Task: estimate the PBEsol result for trigonal HgZnS₂(112̄0) surface [P3m1, #156] (3.9 Å film).
Answer: conduction band minimum below the vacuum level 3.9 eV

Q: What does MACE-MPA-0 (machine-learned potential) give for the (11-20) surface of CuCrSe2 [R3m] (3.6 Å film)?
A: The γ_surf is 0.3 J m⁻².

Task: estimate the r2SCAN result for the point defect Ga_Mg in monoclinic BaMgMnO₃ [C2, #5] (1 in 6).
Answer: calculated largest spacing between adjacent energy levels near the Fermi level 1.507 eV and calculated HOMO-LUMO energy gap ΔE_HL 0.000 eV

Task: estimate the PBEsol result for a sheet of Zr2Ti2Te7Se.
Answer: mixing energy relative to isostructural ZrTiSe₄ and ZrTiTe₄ sheets 0.592 meV atom⁻¹